Computed values

| Formula | Symmetry | Theory | Result |
|---|---|---|---|
| Pd8SbAs2 | C2/m | r²SCAN | quadrupole coupling size (As) 32.2 MHz; highest NQR line (As) 16.5 MHz |
| Al2 Au4 Ba3 Zn2 | P3̄m1 | r²SCAN | quadrupole coupling size (Al) 1.24 MHz; highest NQR line (Al) 0.372 MHz |
| α-CuGaO₂ | - | r²SCAN | quadrupole coupling size (Ga) 12.1 MHz; highest NQR line (Ga) 6.04 MHz; field gradient Vzz (O) 2.01 ×10²¹ V/m²; field gradient's asymmetry (O) 0.00; quadrupole coupling size (O) 1.24 MHz; highest NQR line (O) 0.373 MHz |
| BaSrGe2 | Pmc21 | r²SCAN | quadrupole coupling size (Sr) 41.9 MHz; highest NQR line (Sr) 6.98 MHz |
| CsRb2CeCl6 | P21/c | r2SCAN+U | quadrupole coupling size (Rb) 9.09 MHz; highest NQR line (Rb) 4.80 MHz |
| Al5 Co1 Mn1 | P4/mmm | r²SCAN | quadrupole coupling size (Co) 32.8 MHz; highest NQR line (Co) 7.03 MHz |
| Tl3BiSc2Se6 | C2/m | r2SCAN+rVV10 | quadrupole coupling size (Sc) 1.05 MHz; highest NQR line (Sc) 0.221 MHz |
| ScRuZn2 | I4/mmm | r²SCAN | quadrupole coupling size (Ru) 114 MHz; highest NQR line (Ru) 34.3 MHz; field gradient Vzz (Zn) -4.71 ×10²¹ V/m²; field gradient's asymmetry (Zn) 0.00; quadrupole coupling size (Zn) 13.9 MHz; highest NQR line (Zn) 4.16 MHz |
| Cr6 Mn2 V1 | C2/m | r²SCAN | quadrupole coupling size (Mn) 8.08 MHz; highest NQR line (Mn) 2.34 MHz |
| Ca1 Hf1 O3 | Imma | r²SCAN | quadrupole coupling size (Hf) 576 MHz; highest NQR line (Hf) 123 MHz |
| Ge2 Th1 Zn1 | I4/mmm | r²SCAN | quadrupole coupling size (Zn) 6.03 MHz; highest NQR line (Zn) 1.81 MHz |
| Hf1 K2 O5 Ti1 | Cmc2₁ | r²SCAN | quadrupole coupling size (Ti) 17.2 MHz; highest NQR line (Ti) 3.50 MHz |
| Ba2 Bi1 O6 Yb1 | R3̄ | r²SCAN | quadrupole coupling size (Bi) 4.84 MHz; highest NQR line (Bi) 0.806 MHz; field gradient Vzz (O) 8.42 ×10²¹ V/m²; field gradient's asymmetry (O) 0.09; quadrupole coupling size (O) 5.21 MHz; highest NQR line (O) 1.56 MHz |
| GeV4Se8 | I-4m2 | r²SCAN | quadrupole coupling size (V) 3.56 MHz; highest NQR line (V) 0.720 MHz |
| SrCaAg2 | P4/mmm | r²SCAN | quadrupole coupling size (Ca) 1.38 MHz; highest NQR line (Ca) 0.295 MHz; field gradient Vzz (Ag) -0.83 ×10²¹ V/m²; field gradient's asymmetry (Ag) 0.00 |
| Ca1 Ni2 Sc1 Si4 | Amm2 | r²SCAN | quadrupole coupling size (Sc) 11.2 MHz; highest NQR line (Sc) 2.36 MHz |
| Ni3VSe3S | R3m | r²SCAN | quadrupole coupling size (V) 0.894 MHz; highest NQR line (V) 0.192 MHz; field gradient Vzz (Se) -10.1 ×10²¹ V/m²; field gradient's asymmetry (Se) 0.02; field gradient Vzz (S) -5.17 ×10²¹ V/m²; field gradient's asymmetry (S) 0.00 |
| C13H9MnNO5 | Imma | r2SCAN+rVV10 | quadrupole coupling size (Mn) 19.2 MHz; highest NQR line (Mn) 5.68 MHz |
| La2NiRuO6 | P21/c | r2SCAN+U | quadrupole coupling size (Ni) 2.20 MHz; highest NQR line (Ni) 1.27 MHz; field gradient Vzz (Ru) -18.7 ×10²¹ V/m²; field gradient's asymmetry (Ru) 0.20; quadrupole coupling size (Ru) 208 MHz; highest NQR line (Ru) 61.9 MHz |
| Ba1 Mn1 O7 P2 | P2₁/c | r2SCAN+U | quadrupole coupling size (Mn) 54.1 MHz; highest NQR line (Mn) 16.1 MHz |
| Al1 In1 N2 | Pna2₁ | r²SCAN | quadrupole coupling size (Al) 1.21 MHz; highest NQR line (Al) 0.348 MHz |
| Sc4IrZn2Al | R-3m | r²SCAN | quadrupole coupling size (Al) 3.05 MHz; highest NQR line (Al) 0.915 MHz |
| Cs1 Ge1 Pu1 Se3 | P2₁/m | r2SCAN+rVV10 | quadrupole coupling size (Ge) 40.5 MHz; highest NQR line (Ge) 6.71 MHz |
| Hf1 Si2 Zr1 | P2₁/m | r²SCAN | quadrupole coupling size (Zr) 7.31 MHz; highest NQR line (Zr) 2.18 MHz |